DFT results

## BaLaGaO4 (P212121, no. 19)
DD-r²SCANH with spin-orbit coupling results
excess of the least direct gap over the band gap by DD-r2SCANH: 0.01 eV

## AgMgGaSe3 (I-42d, no. 122)
DD-r²SCANH with spin-orbit coupling results
excess of the least direct gap over the band gap by DD-r2SCANH: 0.00 eV

## Mg2Cd2TeSe3 (C2)
DD-r²SCANH with spin-orbit coupling results
excess of the least direct gap over the band gap by DD-r2SCANH: 0.00 eV

## Na2CaBi2Nb4O15 (Cmc21, no. 36)
DD-r²SCANH with spin-orbit coupling results
excess of the least direct gap over the band gap by DD-r2SCANH: 0.00 eV